Calculated properties

- BaEuI₄ in #15: r2SCAN+rVV10 shifted to the HSE06 gap long-wavelength refractive index 1.85, ε_∞ 3.42, refractive index n (λ = 589 nm) 1.89, Δn (long-wavelength limit) 0.018, birefringence (λ = 589 nm) 0.022, Abbe number (ν_d) 28